{"compound": "RuNiKO4", "space_group": "P-1", "method": "PBE+U", "magnetization M [μ_B/atom]": 0.0}
{"compound": "Nb4Pb3O13", "space_group": "R3m", "method": "DFT (r2SCAN)", "magnetization M [μ_B/atom]": 0.0}
{"compound": "β-Mg3As2", "method": "DFT (PBE)", "magnetization M [μ_B/atom]": 0.0}
{"compound": "FeNi2OF5", "space_group": "Pmn21", "method": "r²SCAN+U", "remark": "the magnetic order is undecided", "magnetization M [μ_B/atom]": 0.0}